First-principles data

With r2SCAN meta-GGA, we obtain for a Si dangling bond back-bonded to three N atoms near the interface of Si3N4 on the polar faces of Al0.25Ga0.75N (1.0 Å into the amorphous Si3N4 from interface 2, the N face, (000-1), of Al0.25Ga0.75N against Si3N4, total charge 0, reaction: Si-H + HCl → Si-Cl + H2) (remark: one path at one site in one model; not checked against measurements) an energy of the initial state relative to the neutral passivated site alone and HCl in the gas of 1.42 eV, an energy of the transition state relative to the neutral passivated site alone and HCl in the gas of 2.05 eV, an energy of the final state relative to the neutral passivated site alone and HCl in the gas of 1.34 eV and a reaction energy from separated reactants to separated products of 0.05 eV.